RPBE predicts that Ti solute at the fcc Cu Σ5 (001) twist boundary (areal solute density 1.56 atoms/nm²) (remark: the same calculation in r2SCAN missed its lab check) has a most negative segregation energy among the sites, from the most stable site in bulk Cu (negative = attractive) of -0.22 eV.